Simulation summary

## SrLaAg2Sb2 (space group P-3m1)
PET-MAD-S 1.6 (machine-learned potential) results
atomic volume: 28 Å^3/atom

## Rh6CuNiAl4 (space group I4/mmm), -2.25% (100) biaxial strain, out-of-plane dimension fixed
PET-OMat-S (machine-learned potential) results
strain energy Es: 20.82 meV/atom
average in-plane stress (tensile positive): -11.83 GPa